First-principles data

At the r2SCAN level, Y2CoSe (No. 63) shows a maximum sphere-projected spin moment of 1.56 μB. At the r2SCAN level, Ho2NiAs2 (P63/mmc) shows a Ho 5d orbital occupancy per atom of 2.1, a Ni 3d orbital occupancy per atom of 9.0, a centre of gravity of the occupied Ni 3d states with respect to the Fermi energy of -1.70 eV, an As 4s orbital occupancy per atom of 1.5, a centre of gravity of the occupied As 4s states with respect to the Fermi energy of -11.29 eV and an As 4p orbital occupancy per atom of 3.9. At the r2SCAN+rVV10 level, Pb2La4I3 (No. 164) shows a total DOS at the Fermi energy calculated with SOC of 0.30 per eV per atom. At the r2SCAN+U level, SrMgMn(PO4)2 (No. 2) shows a NN P–O separation of 1.51 Å, a NN Mg–O separation of 2.01 Å, a NN Mn–O separation of 2.05 Å and a NN Sr–O separation of 2.47 Å. According to HSE06, ZnP (No. 61) has a calculated energy band gap of 1.42 eV. At the r2SCAN level, TlZrS2F (No. 11) shows a calculated smallest direct band-gap energy E_g,dir of 1.45 eV and a calculated E_g (with SOC) of 1.44 eV. According to r2SCAN, LuCd2 (No. 191) has a Lu 5d orbital occupancy per atom of 2.7, a centre of gravity of the occupied Lu 5d states with respect to the Fermi energy of -1.93 eV, a Lu 4f orbital occupancy per atom of 14, a centre of gravity of the occupied Lu 4f states with respect to the Fermi energy of -5.61 eV, a Cd 4d orbital occupancy per atom of 9.9 and a centre of gravity of the occupied Cd 4d states with respect to the Fermi energy of -9.13 eV. At the r2SCAN level, Ag3ClF2 (Pmmn) shows an average electron effective mass of 0.37 m₀. At the r2SCAN level, NbCoNiZn (No. 216) shows a net spin moment of 0.50 μB per atom. According to r2SCAN shifted to the HSE06 gap, BaGa4Sb2O12 (I4/m) has a long-wavelength limit of the optical refractive index n_∞ of 1.86, an optical dielectric constant of 3.47, an optical constant n at 589 nm of 1.89, a long-wavelength Δn of 0.038, a Δn(589 nm) of 0.038 and an Abbe's number of 47. According to r2SCAN, HfZrTiNi3PdAs4 (Pm) has a total DOS at the Fermi energy calculated with SOC of 0.18 per eV per atom. At the r2SCAN+rVV10 shifted to the HSE06 gap level, SnSb3As (Cc) shows a calculated onset energy in excess of the band gap E_g of 0.33 eV, an energy at which direct absorption first reaches 10 per micrometre of 1.28 eV, a direct optical absorption coefficient α at λ = 589 nm of 51 per μm and a limiting efficiency of a 0.5-micrometre-thick solar cell based on the direct absorption spectrum of 13.0 %. At the r2SCAN level, Pd12Sn3Bi (No. 123) shows an unscreened free-carrier plasma energy ħω_p of 2.59 eV, a lowest bare plasma energy over all polarisations of 2.25 eV, a plasmonic quality factor −ε_1/ε_2 at 633 nm of 0.28, a solar-weighted absorptance of an optically thick sample of 35 %, a T_lum (film thickness 10 nm) of 15 % and a spectral width of the hyperbolic regime of 0.00 eV. At the r2SCAN+rVV10 level, Na2Mg(SO4)2·16H2O (No. 2) shows an elastic modulus c11 of 43.7 GPa, an elastic modulus c12 of 21.1 GPa, an elastic modulus c13 of 23.9 GPa, an elastic modulus c22 of 43.4 GPa, an elastic modulus c23 of 23.8 GPa and an elastic modulus c33 of 43.4 GPa. According to r2SCAN, Mg2TiO4 (No. 5) has a calculated smallest direct band-gap energy E_g,dir of 3.81 eV. According to HSE06, TlMnScF6 (No. 149) has a calculated smallest direct band-gap energy E_g,dir of 5.56 eV and a calculated E_g (with SOC) of 5.21 eV. According to r2SCAN, Nb2Co12P7 (No. 174) has a B_0 of 241 GPa. At the r2SCAN+U level, Sr2Ca2Mn3FeO12 (Pm) shows a N(E_F) of 0.058 per eV per atom. At the r2SCAN level, YRhSb (No. 62) shows an Y 4d orbital occupancy per atom of 2.1, a centre of gravity of the occupied Y 4d states with respect to the Fermi energy of -2.51 eV, a Rh 4d orbital occupancy per atom of 8.5, a centre of gravity of the occupied Rh 4d states with respect to the Fermi energy of -2.41 eV, a Sb 5s orbital occupancy per atom of 1.4 and a centre of gravity of the occupied Sb 5s states with respect to the Fermi energy of -10.23 eV. According to r2SCAN, GaTi5S8 (Cm) has a Fermi-level DOS projected onto Ga 4s orbitals (per eV per Ga atom) of 0.018, a Fermi-level DOS projected onto Ga 4p orbitals (per eV per Ga atom) of 0.074, a Fermi-level DOS projected onto Ti 3d orbitals (per eV per Ti atom) of 0.95 and a Fermi-level DOS projected onto S 3p orbitals (per eV per S atom) of 0.076. At the r2SCAN level, Sc3Fe2Ga6 (Pnma) shows an average Bader charge of Sc of 1.47 e, an average Bader charge of Fe of -0.26 e and an average Bader charge of Ga of -0.65 e. According to r2SCAN, NaCa2SbO (P4/mmm) has an average QTAIM atomic volume of Na of 8.8 Å3, an average QTAIM atomic volume of Ca of 14.0 Å3, an average QTAIM atomic volume of Sb of 51.6 Å3 and an average QTAIM atomic volume of O of 17.4 Å3. At the r2SCAN level, Cu2Au6Ge (No. 12) shows a total DOS at the Fermi energy calculated with SOC of 0.30 per eV per atom. At the r2SCAN level, Er2Rh3Ge (No. 166) shows a colour parameter L* of 81, a CIELAB a* of 1, a b* of 2 and a chroma C* of 2. According to r2SCAN+rVV10, Ni2Al2Se5 (No. 164) has a V_zz at the Ni nucleus of 1.46 ×10²¹ V/m², a Ni quadrupolar asymmetry parameter η_Q of 0.00, an unsigned quadrupole coupling constant (QCC) of Ni of 5.70 MHz, a Ni NQR frequency ν_NQR (highest line) of 2.85 MHz, a V_zz at the Al nucleus of -2.32 ×10²¹ V/m² and an Al quadrupolar asymmetry parameter η_Q of 0.00. According to r2SCAN, Sr2MgIn4Ga3 (P-4m2) has a calculated energy band gap of 0.00 eV. According to r2SCAN, Ni2Al5 (No. 15) has an interband ε_2 at 3 eV of 19 and an interband ε_2 at 5 eV of 8.4. At the r2SCAN level, Ca2TiSnSi2O10 (P-1) shows an elastic modulus c45 of 21.0 GPa, an elastic modulus c46 of 9.5 GPa and an elastic modulus c56 of 14.6 GPa. At the r2SCAN+rVV10 level, CsRbB2Br8 (No. 147) shows a ΔE_hull of 14 meV atom⁻¹, an atomization energy per atom of 3.26 eV atom⁻¹ and a density ρ of 3.75 g/cm³. According to r2SCAN, SrIrZnSn2 (P4/nmm) has a ρλ along the worst axis of 21.9 ×10⁻¹⁶ Ω m². According to r2SCAN, Rh5Ga2Ge (No. 55) has an interband ε_2 at 3 eV of 13 and an interband ε_2 at 5 eV of 7.6. According to r2SCAN, antiperovskite Tb3AlC has a B_0 of 81 GPa.